DFT results

[PBEsol] Cd2Ag3In3 (space group P-6m2, #187): near-Fermi-level density of states (DOS, window half-width ≈ 0.2 eV) = 0.312 states/eV per atom